First-principles data

InSbSe2 in R-3m / r2SCAN+rVV10 / plasma energy 1.39 eV / root mean square (RMS) electron velocity on the Fermi surface 6.63 ×10⁵ m/s / bulk resistivity × electron mean free path 175 ×10⁻¹⁶ Ω m² / lowest plasma frequency ωp 1.24 eV / plasma frequency along the direction where it is highest 1.46 eV / figure of merit ρλ along the optimal transport axis 160 ×10⁻¹⁶ Ω m²
Ba7RhAu3 in Cm / r2SCAN meta-GGA / nearest-neighbour bond length d(Ba–Rh) 2.88 Å / nearest-neighbour bond length d(Ba–Au) 3.24 Å
Zn3PtIr2Zr3 in P-62m, no. 189 / r2SCAN meta-GGA / formation enthalpy -0.80 eV/atom
ZrHf3N2 in P-3m1, no. 164 / r2SCAN meta-GGA / nearest-neighbour bond length d(Hf–N) 2.25 Å / nearest-neighbour bond length d(Zr–N) 2.30 Å